DFT results

We ran HSE06 on the (Al_{Sc} + N_{O}) complex in bixbyite scandium sesquioxide and found that its total magnetization for charge state q = +4 is 1 μ_B, its total magnetization for charge state q = +2 is 1 μ_B, its total magnetization for charge state q = 0 is 1 μ_B and its total magnetization for charge state q = -1 is 0 μ_B.
We ran r2SCAN with HSE06 band edges on the point defect Ge_{As} in magnesium germanium diarsenide (MgGeAs2) (I-42d, tetragonal) and found that its unpaired electron count at charge 0 is 1 and its unpaired electron count at charge -1 is 0.00.
When Chevrel-phase Mo6TbS8 (11-20) (terminated by a half layer of S over a half layer of S and Mo) is calculated with r²SCAN, the change in distance of the outermost S atoms from the slab midplane on relaxation is 0.07 Å.
We ran r²SCAN on Nd2CuO4-type PdLa2O4 (103) (terminated by a half layer of O over O and La) and found that its surface energy per unit area is 1.03 J/m2.